{"formula": "SrB2MnO6", "sg": "R-3", "case": "neutral Mn-on-Sr antisite, 40-atom cell, from the pure elements", "xc": "DFT (r2SCAN)", "E_f [eV]": 4.33}